Calculated properties

r2SCAN+rVV10 gives PdPtS$_4$ in P2$_1$/c a lowest optical phonon at the zone centre (negative if imaginary) of 12.28 cm⁻¹.

SCAN predicts that PbSi$_5$C$_4$Ge$_2$ in P3m1 (remark: doubtful: it includes the strain energy of another functional's geometry) has an energy of formation of 0.4 eV per atom.